Compound	Space group	Case	Functional	Shortest O-Al distance [Å]	Shortest O-Sc distance [Å]	Distance of O from the nearest ideal Al site [Å]
ScAl	Pm-3m	O interstitial, lowest-energy site, O coordinated by 2 Al and 4 Sc	r2SCAN meta-GGA	1.90	2.30	1.69